Computed values

r2SCAN predicts that self-trapped holes (a peroxide at charge +2) in amorphous InGaZnO4 of low density (5.53 g/cm³) (on atoms within a few Å of an O site at the top of the valence band, originally bonded to Ga at 1.82 Å, Zn at 2.03 Å, In at 2.05 Å) (remark: a learned potential made the glass; not checked against measurements, and a related check on crystals missed; one site in one model) has a (0/2+) charge transition level below the CBM of 1.31 eV and a (0/2+) charge transition level above the VBM of 0.15 eV.